| crystal | space group | functional | remark | result |
|---|---|---|---|---|
| HgCu2GeSeS3 | Cm, monoclinic | r2SCAN with spin–orbit coupling | The undoped crystal's own electrons and holes change the coefficient by 10 μV/K or more up to 10¹⁸ per cm³ at 300 K, up to 10¹⁹ at 600 K and up to 10²⁰ at 900 K, and the second set's often at heavier doping and lower temperature too. Those values, of which some even have their sign reversed, hang on the gap, and on giving electrons and holes the same relaxation time. r2SCAN usually makes a gap too narrow. HSE06 gives these bands a gap of 0.95 eV | undoped carriers of each sign (300 K) 6.6e+16 per cm³; undoped carriers of each sign (600 K) 2e+18 per cm³; undoped carriers of each sign (900 K) 8.8e+18 per cm³ |
| W3Ta | Immm, orthorhombic | DFT (r2SCAN) | - | rms displacement along one axis at 0 K (Ta) 0.025 Å; rms displacement along one axis at 0 K (W) 0.025 Å |
| Ga2Te2Se | Cc | r2SCAN and r2SCAN+rVV10 | - | electronic permittivity 8.64; ionic permittivity 3.29; refractive index 2.94; birefringence 0.154; reflectance below the gap 0.242; electronic polarisability 25.2 Å³ per formula unit |
| BaAu2SiTe4 | I222 | r2SCAN+rVV10 | - | volume 32.4 Å³ per atom |
| Tb4CoCd | F-43m | DFT (r2SCAN) | - | superconducting temperature at other mu star without 4f moments (0.10) 1.1 K; superconducting temperature at other mu star without 4f moments (0.16) 0.32 K |
| α-Sr3(PO4)2 | R-3m | DFT (r2SCAN) | - | rms displacement along one axis at 298 K (Sr) 0.092 Å; rms displacement along one axis at 298 K (P) 0.070 Å; rms displacement along one axis at 298 K (O) 0.101 Å |
| Sn4Fe6ScGe2 | P6/mmm, hexagonal | DFT (r2SCAN) | - | nearest neighbours (Fe–Ge) 2.51 Å; nearest neighbours (Fe–Sn) 2.76 Å; nearest neighbours (Sc–Sn) 2.86 Å |
| SnSrS2 | P21/c, monoclinic | HSE06 with spin–orbit coupling | - | undoped Seebeck coefficient with scattering by density of states (900 K) 399 μV/K |